First-principles data

monoclinic tungsten aluminum oxide (WAlO4) (C2/m), -1.2% biaxial strain in the (001) plane by r2SCAN0 => calculated energy band gap 3.34 eV
triclinic lithium tin iodide (Li2SnI4) (P-1), C2/m order by HSE12 => calculated energy band gap 2.72 eV
hexagonal Nd-Cu-Al compound NdCuAl (P-62m) by WC => calculated energy band gap 0.00 eV
monoclinic SrTiN2O8 (C2/c), -1.2% biaxial strain in the (100) plane by hybrid DFT (HSE06) => calculated energy band gap 3.79 eV
CH4N2Se (Pmc21) by DFT (LDA) => calculated energy band gap 2.77 eV
hexagonal Zr-Au-Ga compound ZrAuGa (P-6m2) by HSEsol => calculated energy band gap 0.00 eV
Sr3CaS4 (P4/mmm) by evGW0@r2SCAN => calculated energy band gap 4.28 eV
Sn2S3Se (C2/m), -1% biaxial strain in the (001) plane by HSE06+D3(BJ) => calculated energy band gap 1.41 eV